DFT results

| Crystal | Space group | System | Theory | Remark | Result |
|---|---|---|---|---|---|
| RuSi | No. 221 | isolated 3.06 nm thick (100) slab, 21 atomic layers thick, Si-terminated top and bottom, current in the [010] direction at 300 K | RPBE on rescaled r2SCAN geometries | not checked against measurements | G_ball/W (ΔEF = -0.2 eV) 20.7 G₀/nm; G_ball/W (ΔEF = -0.1 eV) 20.7 G₀/nm; G_ball/W (ΔEF = +0.1 eV) 18.8 G₀/nm; G_ball/W (ΔEF = +0.2 eV) 18.8 G₀/nm |
| amorphous In-Ga-Zn oxide (In:Ga:Zn = 3:2:1) | - | In atom (bonded to 5 O; to 6 O without the defect; 2.70 Å from the defect) at an O vacancy holding one H (charge -1; as H on metal; the missing O was bonded to 4 In; nearest metals In at 1.9 Å, In at 2.1 Å, In at 2.4 Å, In at 2.9 Å and Ga at 3.5 Å) | DFT-r2SCAN | not checked against measurements; a learned potential made the glass; it may ionize in a larger cell; metals trap two of the electrons, and in HSE06 such forms are almost never as stable as charge +1; without the cell's charged background, about 0.2 eV higher per unit of positive charge; with the core hole its sign may differ | In 1s binding energy shift in the initial-state approximation, relative to the In mean in the pristine film 0.00 eV; defect-induced initial-state shift in the In 1s binding energy of the same atom 0.40 eV |